r²SCAN+rVV10 run on Ga/h-BN free-standing monolayer with a pentagon-heptagon grain boundary, tilt angle 21.8°, homoelemental N-N bonds (one Ga atom) (remark: not checked against measurements) finished: through-sheet diffusion barrier from above, starting at the landing site = 2.59 eV, permeation barrier through the sheet from the lower side, relative to the adsorption site where the atom lands = 2.59 eV
HSE06+rVV10 on r²SCAN+rVV10 geometries run on Hf adatom on free-standing graphene with a F-passivated six-atom pore (one ring missing), one F on each of the 6 rim atoms (remark: not checked against measurements; a trap on the path costs more to leave) finished: energy barrier for passing through the monolayer from the landing site = 0.52 eV
HSE06+rVV10 on r²SCAN+rVV10 geometries run on one Ta atom on free-standing pristine monolayer h-BN, at 4% biaxial tension (remark: not checked against measurements; assumes that the spin changes freely) finished: energy barrier for passing through the monolayer from the landing site = 3.01 eV
rev-vdW-DF2 on r²SCAN+rVV10 geometries run on one Zr atom on free-standing monolayer 1T-PtSe2 with two Se vacancies, one in each face and as close as they can be (remark: not checked against measurements; may not be converged; assumes that the spin changes freely; leaving the opening costs more) finished: energy barrier for passing through the monolayer from the landing site = 0.78 eV
r²SCAN+rVV10 run on one Cd atom on free-standing monolayer 1H-WSe2 with a vacancy of one W and three of its Se neighbours (cut from the upper face) (remark: not checked against measurements; leaving the opening costs more) finished: through-sheet diffusion barrier from above, starting at the landing site = 0.43 eV, permeation barrier through the sheet from the lower side, relative to the adsorption site where the atom lands = 0.29 eV
rev-vdW-DF2 on r²SCAN+rVV10 geometries run on Re adatom on a free-standing 1H-WSe2 monolayer with a nearest-neighbour Se divacancy in the top layer (remark: not checked against measurements; assumes that the spin changes freely; leaving the opening costs more) finished: through-sheet diffusion barrier from above, starting at the landing site = 1.38 eV, permeation barrier through the sheet from the lower side, relative to the adsorption site where the atom lands = 1.08 eV
HSE06+rVV10 on r²SCAN+rVV10 geometries run on one Mn atom on free-standing graphene with a six-atom hole (one ring) whose 6 rim atoms each carry one H (remark: not checked against measurements; the highest hop lies on one face, not in the crossing) finished: energy barrier for passing through the monolayer from the landing site = 1.69 eV
r²SCAN+rVV10 run on Hf adatom on a free-standing 1H-MoTe2 monolayer with a V_Te2 column vacancy (top and bottom Te of the same column missing) (remark: not checked against measurements; the saddle is unconfirmed; a trap on the path costs more to leave; leaving the opening costs more) finished: energy barrier for passing through the monolayer from the landing site = 0.81 eV
RPBE on r²SCAN+rVV10 geometries run on one Zn atom on suspended single-layer 1H-MoTe2 with one O substituting for Te on the upper side (remark: not checked against measurements; assumes that the spin changes freely) finished: through-sheet diffusion barrier from above, starting at the landing site = 2.64 eV, permeation barrier through the sheet from the lower side, relative to the adsorption site where the atom lands = 2.66 eV
HSE06-D3(BJ) on r²SCAN+rVV10 geometries run on one Se atom on free-standing monolayer 1H-WSe2 with two Se vacancies, one in each face and as close as they can be (remark: r2SCAN+rVV10 missed the one such barrier measured; bonds of the sheet break open; only between two bound sites, not for getting free; assumes that the spin changes freely; leaving the opening costs more; changing places with one of the sheet's atoms may be far easier; partly strain, at r2SCAN+rVV10's lattice constant) finished: energy barrier for passing through the sheet from the landing site = 2.54 eV
rev-vdW-DF2 on r²SCAN+rVV10 geometries run on Sc adatom on a free-standing 1H-WS2 monolayer with a nearest-neighbour S divacancy in the top layer (remark: not checked against measurements) finished: through-sheet diffusion barrier from above, starting at the landing site = 5.06 eV, permeation barrier through the sheet from the lower side, relative to the adsorption site where the atom lands = 3.06 eV
RPBE on r²SCAN+rVV10 geometries run on Re adatom on free-standing 1L 1H-MoSe2 with a MoSe6 nanopore (one Mo and all six Se bonded to it absent) (remark: not checked against measurements; the empty opening is metastable; a trap on the path costs more to leave; leaving the opening costs more) finished: energy barrier for passing through the monolayer from the landing site = 0.76 eV
rev-vdW-DF2 on r²SCAN+rVV10 geometries run on lone cadmium atom on a free-standing one-layer 1T-ZrS2 membrane with two S vacancies, one in each face and as near each other as possible (remark: not checked against measurements; the empty opening is metastable) finished: energy barrier for passing through the monolayer from the landing site = 1.55 eV